{"formula": "hydroxylated α-Al2O3(0001) surface with 15.3 bridging OH groups per nm²", "case": "surface O atom (bonded to 2 Al, and to C of the adsorbate; accepting an H bond from O; level with the adsorbate-free surface's top heavy atom) beside reacted CH2 (turned into CH3 (with H from the slab, on O)), at a coverage of 0.73/nm²", "xc": "r2SCAN+rVV10", "remark": "other products may be lower", "shortest O-Al bond distance [Å]": 1.83, "O-Al bond length (max) [Å]": 1.94, "bond length between surface O and adsorbate C [Å]": 1.41, "r(H···A) as hydrogen-bond acceptor from O–H [Å]": 2.12}